formula  system  method  remark  longest chlorine-silicon bond length in the adsorbate [angstrom]  Si-H bond length of the adsorbed species [angstrom]
SiHCl3 adsorbed on Si-terminated tetragonal WSi2(112) precovered with 9.6 CO per nm²  1.24 nm² cell  rev-vdW-DF2  the surface itself rearranges; the layer rearranges into a lower form than its reference; the layer has a lower arrangement that the search missed; the search may have missed a lower arrangement of the layer; may include a further rebuilding of the surface; the layer is metastable  2.06  1.47